DFT results

Crystal & Symmetry & Theory & Lowest ω$_{opt}$(Γ) (< 0 if imaginary) [cm-1] \\
\hline
monoclinic Sn$_{2}$InCu$_{3}$Ag$_{2}$ & Pm & PET-MAD-S 1.6 (machine-learned potential) & 40.63 \\
orthorhombic ordered InP$_{0.25}$As$_{0.75}$ & Pmm2 & GGA-PBE & 47.31 \\
trigonal Zn$_{3}$Cd$_{3}$SSe$_{5}$ & P3m1 & Stillinger-Weber (force field) & 35.01 \\
orthorhombic Pd$_{3}$Fe & Pmmm & PET-OMat-S (machine-learned potential) & 90.40 \\